Computed values

V_O in a-InGaZnO₄ (cooling rate 270 K/ps), N = 168 atoms, sample 4 / HSE06 (relaxed in HSE06) + transition-state theory with r2SCAN prefactors (remark: a learned potential made the glass; not checked against measurements; corrected for the glass's own relaxation) / activation energy for defect diffusion (charge +2, 100–400 °C) 1.79 eV / Arrhenius pre-exponential of the diffusivity as log10(D0 in cm²/s), q = +2, T = 100–400 °C -1.5